Calculated properties

When BaFe8As4 (#87) is calculated with r2SCAN meta-GGA, the formation energy is -0.27 eV/atom.
When KCu2PdBr8 (#2) is calculated with r2SCAN+rVV10, the magnetic moment is 0.00 μB/atom.
When CsTl2PuI6 (#1) is calculated with r2SCAN+rVV10 shifted to the HSE06 gap, the refractive index at long wavelengths is 1.95, the electronic permittivity is 3.80, the refractive index at 589 nm is 2.02, the birefringence at long wavelengths is 0.010, the birefringence at 589 nm is 0.013 and the onset of direct absorption at 1 per μm is 3.05 eV.
When LiV(HPO4)(PO4) (#4) is calculated with r2SCAN+U shifted to the HSE06 gap, the refractive index at long wavelengths is 1.85, the electronic permittivity is 3.41, the refractive index at 589 nm is 1.91, the birefringence at long wavelengths is 0.173, the birefringence at 589 nm is 0.213 and the onset of direct absorption at 1 per μm is 2.98 eV.
We ran r2SCAN meta-GGA on C15 ZrZn2 (Fd-3m) and found that its site moments (Zr) is 0.70 μB.
We ran r2SCAN meta-GGA on BaSr2Np3N8 (#160) and found that its electrons per atom (filled shells, Ba 5p) is 5.9, its band centre from the valence band top (filled shells, Ba 5p) is -11.99 eV, its electrons per atom (filled shells, Np 6d) is 1.9, its band centre from the valence band top (filled shells, Np 6d) is -2.76 eV, its electrons per atom (filled shells, Np 5f) is 3.8 and its band centre from the valence band top (filled shells, Np 5f) is -1.17 eV.
When V5SiB2 (#140) is calculated with r2SCAN meta-GGA, the formation energy is -0.76 eV/atom.
We ran r2SCAN meta-GGA on Nb6WRh (I4/mmm) and found that its formation energy is -0.14 eV/atom.
When Hf2TaNbC4 (#10) is calculated with r2SCAN meta-GGA, the elastic constant (C44) is 231 GPa, the elastic constant (C55) is 229 GPa, the elastic constant (C66) is 213 GPa, the elastic constant (C15) is -26.7 GPa, the elastic constant (C25) is 27.9 GPa and the elastic constant (C35) is 0.8 GPa.
We ran r2SCAN+rVV10 on Y4SiSbTe2 (#10) and found that its reflectance (450 nm) is 31 %, its reflectance (550 nm) is 37 %, its reflectance (633 nm) is 37 % and its reflectance (650 nm) is 37 %.
When K2MgNpO6 (#225) is calculated with r2SCAN meta-GGA, the volume is 13.7 Å³/atom.
We ran r2SCAN meta-GGA on Mg2BiN (#166) and found that its mean Bader basin volume (Mg) is 5.8 Å³, its mean Bader basin volume (Bi) is 37.0 Å³ and its mean Bader basin volume (N) is 21.7 Å³.